{"compound": "monoclinic HfO2", "system": "Cr-on-Hf substitution (CrHf), net spin 2 μB at charge 0 and 3 μB at charge -1", "method": "DFT-r2SCAN", "remark": "such energies were too low in their lab check", "vertical emission energy if radiative (electron capture at charge 0) [eV]": 2.35, "vertical photoionization energy (electron release from charge -1) [eV]": 4.33}